Calculated properties

r²SCAN run on tetragonal AsMg2 [#139] finished: states at the Fermi level per eV per atom of its element (As 4s) = 0.016, states at the Fermi level per eV per atom of its element (As 4p) = 0.18
r²SCAN run on monoclinic BCa2P2Ru2 [#12] finished: mean Bader basin volume (Ca) = 13.5 Å³, mean Bader basin volume (Ru) = 19.4 Å³, mean Bader basin volume (B) = 12.8 Å³, mean Bader basin volume (P) = 22.8 Å³
r²SCAN run on RbK2SbF6 [R3] finished: electron mass (in the ab plane) = 1.8 m_e, electron mass (along c) = 1.4 m_e
r²SCAN+rVV10 run on Cs2ZnNp2S6 [C2/m] finished: volume = 30.2 Å³/atom
r²SCAN run on monoclinic Ir2Mg3Sr4 [#12] finished: states at the Fermi level per eV per atom of its element (Sr 4d) = 0.60, states at the Fermi level per eV per atom of its element (Ir 5d) = 0.34
r²SCAN run on monoclinic AlCu2GaS2Se2 [#5] finished: electron mass (at 19° from the normal to the bc plane) = 0.18 m_e, electron mass (along b) = 0.19 m_e, electron mass (at 19° from c) = 0.20 m_e
r²SCAN+rVV10 run on orthorhombic BiCeLiS4 [#74] finished: electrons per atom (filled shells, S 3p) = 4.6, band centre from the valence band top (filled shells, S 3p) = -1.84 eV
r²SCAN+rVV10 run on Ag2MgCl5 [C2/m] finished: wavelength (dip in reflectance) = 420 nm, reflectance (dip in reflectance) = 5 %